Mg$_5$CdTe$_6$ (magnesium cadmium telluride) in #157 by HSE06 -> calculated band gap E$_g$ 2.9 eV
SnPbAuCl$_7$ (tin lead gold chloride) in #1 by HSE06 -> calculated band gap E$_g$ 2.1 eV
CsMg4PAs2 in P4/mmm, +2% biaxial strain in the (100) plane, other dimensions held by DD-PBE0 -> calculated band gap E$_g$ 2.2 eV
intermetallic ScZn$_3$ in #221 by PBEsol -> calculated band gap E$_g$ 0.0 eV
RbHS in #63, optimized at 3 GPa from a Cmcm starting geometry by DD-r2SCANH -> calculated band gap E$_g$ 6.0 eV
Ru3Pt in Pm-3m, on the lattice of Fe3Pt by r2SCAN+SOC -> calculated band gap E$_g$ 0.0 eV
Ge2Si in I4/mcm by LDA -> calculated band gap E$_g$ 0.0 eV
ZrTiGe2O8 in C222 by HSE06 -> calculated band gap E$_g$ 4.4 eV